DFT results

Task: estimate the r2SCAN-D4/SMD//B3LYP-D4 with no outer waters result for the aqueous conversion of [Ge(H2PO4)2(OH)3]⁻ (trigonal bipyramidal, singlet, ligand bound by 2 phosphoryl O, protonated at phosphoryl O ×4) to [Ge(HPO4)(H2PO4)(OH)2(H2O)]⁻ (trigonal bipyramidal, singlet, ligand bound by 2 phosphoryl O, protonated at phosphoryl O ×3) (balanced by liquid water; ligand, in any protonation state: phosphate) (remark: not checked against measurements).
Answer: standard Gibbs energy change at 25 °C 0.1 kJ/mol